Computed values

Task: estimate the GGA-PBEsol result for Hg2PI (I-42d, #122).
Answer: average volume per atom 31.6 Å^3/atom

Q: What does r²SCAN give for YAlSi (P63/mmc)?
A: The K0 is 89 GPa.